Computed values

Crystal, Case, Method, Remark, Result
amorphous MoO3 with 4.1 OH per nm² (a model of molybdenum's native oxide), "reaction O-H* + HfCl4 → O-HfCl3* + HCl at a full inhibitor layer of pyridine (bound by pyridine → C5H4N* + H*; 2.0 per nm²), 1.46 nm² cell, gas at 10 Pa", transition-state theory on optB88-vdW//r2SCAN+rVV10, "not checked against measurements; from a constrained structure, not a true saddle; its electronic state is in doubt; one patch of a glass that a learned potential made; with estimated vibrations", Arrhenius activation energy of the reaction from the adsorbed state (250 °C) 0.73 eV; log10 of the rate constant of the reaction from the adsorbed state in s⁻¹ (250 °C) 6.1
clean (100) surface of TiN, "RuO4 adsorbed on a full inhibitor layer of 1-hexyne (bound by BuCCH → C6H9* + ½ H2; 5.6 per nm²), less one molecule per cell,, 1.78 nm² cell", transition-state theory on optB88-vdW//r2SCAN+rVV10, "not checked against measurements; its electronic state is in doubt; the adsorbed precursor is ionized, so this holds only at about one per cell; with estimated vibrations", Arrhenius activation energy of molecular desorption (250 °C) 0.93 eV; log10 of the rate constant of molecular desorption in s⁻¹ (150 °C) 4.3; log10 of the rate constant of molecular desorption in s⁻¹ (250 °C) 6.4; log10 of the rate constant of molecular desorption in s⁻¹ (350 °C) 7.8
amorphous Ta2O5 with 4.7 OH per nm², "reaction Mo(MeCp)(CO)2(NO) → Mo(MeCp)(CO)(NO)* + CO (Mo(MeCp)(CO)2(NO) = dicarbonyl(methylcyclopentadienyl)(nitrosyl)molybdenum), 1.27 nm² cell, gas at 10 Pa", transition-state theory on HSE06-D3(BJ)//r2SCAN+rVV10, r2SCAN+rVV10 missed its lab check on sticking probabilities; one patch of a glass that a learned potential made; other bonds change too; the slab has a lower form; with estimated vibrations, log10 of the rate constant of the reaction from the adsorbed state in s⁻¹ (250 °C) -2.5
clean copper (111) surface, "reaction HfCp(OMe)3 → Hf(C5H5)(OMe)2* + OMe* (HfCp(OMe)3 = (cyclopentadienyl)trimethoxohafnium) at a full inhibitor layer of acetic acid (bound by AcOH → C2H3O2* + ½ H2; 6.7 per nm²), 1.48 nm² cell", r2SCAN+rVV10, "not checked against measurements; the inhibitors move aside, over an unknown barrier", reaction energy (from the separated reactants to the adsorbed products) -0.11 eV
(110)-oriented W with a (2×1) superstructure of O in threefold hollows (one O per two surface W atoms), "reaction [C6H6N]* + MoO2Cl2 → Cl* + [C6H6N]MoO2Cl at a full inhibitor layer of aniline (bound by aniline → C6H6N* + ½ H2; 3.5 per nm²), 1.70 nm² cell, gas at 10 Pa", transition-state theory on rev-vdW-DF2//r2SCAN+rVV10, not checked against measurements; an unconfirmed saddle; with estimated vibrations, Arrhenius activation energy of the reaction from the adsorbed state (400 °C) 1.71 eV; log10 of the rate constant of the reaction from the adsorbed state in s⁻¹ (400 °C) -1.0; log10 of the reverse rate constant in s⁻¹ (400 °C) 4.5; log10 of the reaction probability per collision (400 °C) -16.0
"amorphous Al2O3 with 7.2 OH per nm², carrying the product of O-H* + CoCp(CO)2 → O-Co(CO)2* + CpH", "reaction Co(CO)2* + H2 → Co(CO)(H2)* + CO (with the co-reactant's H-H bond parted), 1.11 nm² cell", rev-vdW-DF2//r2SCAN+rVV10, not checked against measurements; one patch of a glass that a learned potential made; the slab has a lower form, reaction energy (from the separated reactants to the separated products) 1.50 eV
"Ru(0001), with a quarter layer of O in hcp hollows (2×2)", "reaction HfCp(NMe2)3 → C11H22HfN3* + H* (by C-H scission, on the surface's metal atoms; HfCp(NMe2)3 = (cyclopentadienyl)tris(dimethylamido)hafnium), 1.01 nm² cell", optB88-vdW//r2SCAN+rVV10, r2SCAN+rVV10 missed its lab check on barriers; crowded by its periodic images, transition-state energy (relative to the separated reactants) -1.53 eV
(110)-oriented Mo with a (2×1) superstructure of O in threefold hollows (one O per two surface Mo atoms), "reaction Ru(EtCp)2 → C14H17Ru* + H* (by C-H scission, on the surface's metal atoms; Ru(EtCp)2 = bis(ethylcyclopentadienyl)ruthenium), 1.12 nm² cell, gas at 10 Pa", transition-state theory on r2SCAN+rVV10, this method missed its lab check on sticking probabilities, Arrhenius activation energy of the reaction from the adsorbed state (250 °C) 0.58 eV; log10 of the prefactor of the reaction from the adsorbed state in s⁻¹ (250 °C) 12.6; log10 of the rate constant of the reaction from the adsorbed state in s⁻¹ (250 °C) 7.1; log10 of the reverse rate constant in s⁻¹ (250 °C) 4.9; log10 of the reaction probability per collision (250 °C) -0.4